Simulation summary

When chalcopyrite AlCuSe₂ in I4̄2d, tetragonal is calculated with first-order quasi-harmonic phonons in HSE06 (with r²SCAN's k-mesh correction), the maximum linear thermal expansion coefficient over all directions at room temperature (HSE06) is 11.8 10⁻⁶/K.